Simulation summary

Q: What does DFT (LDA) give for an Al2CuTi(11-20) slab (space group R-3m, #166) (slab thickness = 7.1 Å)?
A: The density of states N(E) averaged over approximately E_F ± 0.2 eV is 0.818 states/eV per atom.

Q: What does r²SCAN+SOC give for a barium disilicide(10-11) slab (space group P6/mmm, #191) (slab thickness = 11.6 Å) (remark: doubtful)?
A: The density of states N(E) averaged over approximately E_F ± 0.2 eV is 0.412 states/eV per atom.

Task: estimate the DFT-HSE06 result for Co3Al (space group Fm-3m) (remark: doubtful: the cells may be in different spin or electronic states, so their differences needn't come from the stated change).
Answer: density of states N(E) averaged over approximately E_F ± 0.2 eV 0.472 states/eV per atom, electron spin polarization in an energy window around E_F -51.65 % and maximum atom-resolved spin moment 2.259 μ_B

Task: estimate the DFT-PBEsol result for an Au3Ni4(100) slab (space group I4/mmm, #139) (slab thickness = 5.5 Å).
Answer: density of states N(E) averaged over approximately E_F ± 0.2 eV 1.722 states/eV per atom, electron spin polarization in an energy window around E_F -75.79 % and maximum atom-resolved spin moment 0.708 μ_B

Task: estimate the r²SCAN+SOC result for a NbTaC2(001) slab (space group I4_1/amd, #141) (slab thickness = 8.9 Å).
Answer: density of states N(E) averaged over approximately E_F ± 0.2 eV 0.332 states/eV per atom

Task: estimate the DFT-HSE06 result for Ta4NbMo5 (space group P4/mmm).
Answer: density of states N(E) averaged over approximately E_F ± 0.2 eV 0.614 states/eV per atom

Q: What does DFT (LDA) give for NiPdP (space group P4/nmm, #129)?
A: The density of states N(E) averaged over approximately E_F ± 0.2 eV is 0.670 states/eV per atom.

Q: What does DFT (LDA) give for a (0001) thin film of Pb3Ba (roughly 14 Å in thickness, outermost Pb sites occupied by Sb)?
A: The density of states N(E) averaged over approximately E_F ± 0.2 eV is 0.607 states/eV per atom.